Calculations on Ca substituting for Zr (CaZr) in baddeleyite (ZrO2) (charge -1, spin 1/2, about C1 symmetry, nucleus: Zr with 7 O at 2.05 to 2.26 Å, 4.77 Å from the atom with the most spin) with hybrid DFT (HSE06) (remark: this charge is never the stable one) yield a quadrupole coupling eQVzz/h of ⁹¹Zr of -26.2 MHz, a field-gradient asymmetry η of 0.48 and a net spin on the atom (in its Voronoi cell) of 0.001 electrons.
With DD-PBE0 on HSE06 geometries, we obtain for Mn substituting for Hf (MnHf) in HfZrO4 [Pc, monoclinic] (polar orthorhombic phase, Hf and Zr in alternate (001) planes, charge 0, spin 3/2, about C1 symmetry, nucleus: Zr with 7 O at 2.03 to 2.31 Å, 3.38 Å from the atom with the most spin) (remark: not checked against measurements) a quadrupole coupling eQVzz/h of ⁹¹Zr of -26.5 MHz.